Simulation summary

Within GGA-PBEsol, Sc₂TiSiO₇ (space group No. 8) is found to have a calculated smallest direct gap of 4.027 eV.

ScAl2In3N6 (space group P2/m) was studied in PET-OMat-S (machine-learned potential), where its bulk modulus equals 182 GPa.

Within vdW-DF-cx, the point defect In_{Au} in hcp gold (space group No. 194) (1 in 36) (remark: doubtful) is found to have a density of states within about 0.4 eV of the Fermi level of 0.299 states/eV per atom.

Within LDA, the (001) surface plane of dimolybdenum carbide (Mo₂C) (space group No. 60) (10.4 Å film) is found to have a surface energy of 3.83 J/m².

The (112̄0) surface plane of Al₂PAs (space group No. 160) (3.9 Å film) was studied in LDA, where its ionization potential equals 6.00 eV.

The (0001) surface plane of InGaO₃ (space group No. 148) (18.6 Å film) was studied in LDA, where its ionization potential equals 6.43 eV.

Ta₃NbC₄ (space group No. 221) was studied in LDA (remark: doubtful), where its density of states within about 0.4 eV of the Fermi level equals 0.312 states/eV per atom.

spinel ZnIn2O4 (space group Fd-3m) was studied in PBE0@PBE, where its calculated band gap equals 3.36 eV.

Within GGA-PBE, N substituting for O (site 3 of 4) in LuScSi2O7 (space group C2) (1 in 21) is found to have a net spin moment of the cell of 0.999 μB and a largest spin moment on one atom of 0.504 μB.

The point defect B_{C} (site 3 of 3) in ZrTa₄C₅ (space group No. 166) (20% B) was studied in r²SCAN, where its density of states within about 0.4 eV of the Fermi level equals 0.279 states/eV per atom.

Within MEAM (force field), the (101̄0) surface plane of PdNi (space group No. 166) (6.1 Å film) is found to have a surface energy of 1.53 J/m².

Within LDA, the point defect V_{Sr}⁰ (site 1 of 2) in Sr₃Ca₂O₅ (space group No. 12) (30-atom cell) is found to have a mean outward shift of the defect site's first shell of neighbours of 0.196 Å and a largest shift of a host atom of 0.236 Å.

Within vdW-DF-cx, Cu₄SiGeO₈ (space group No. 119) is found to have a density of states within about 0.4 eV of the Fermi level of 0.561 states/eV per atom and an energy of mixing from Cu2SiO4 and Cu2GeO4 in the I41/amd structure of -1.588 meV/atom.

Within r²SCAN, the point defect V_{Te}⁰ (next to 1 Mo and 2 Re) in MoReS₂Te₂ (space group No. 44) (24-atom cell, from the pure elements) is found to have a defect formation energy of 2.13 eV.

Within HSE06@PBE, SnPtSe₄ (space group No. 11) (remark: doubtful: the step to a band edge, which was taken from another method's bands, may not hold here) is found to have a calculated band gap of 0.21 eV.

The point defect Si_{P} (next to 3 Ga and 1 In) in InGaPAs (space group No. 8) (1 in 8) was studied in SevenNet-l3i5 (machine-learned potential), where its substitution energy equals 1.11 eV.